Simulation summary

rhombohedral Li4NbNi3O8 (R-3m) / PBE+U / largest spin moment on one atom: 1.670 μB
SnBiVO5 (P-1) / r²SCAN / largest spin moment on one atom: 0.000 μB
TaVO4 (Cmmm), on the lattice of TaNbO4 / HSE / largest spin moment on one atom: 1.896 μB
trigonal LaFeO3 (P3m1) / GGA-PBE / largest spin moment on one atom: 3.520 μB [experiment: LaFeO3 (orthorhombic perovskite, Pnma): ordered moment 4.4 μB (for Fe, neutron diffraction)]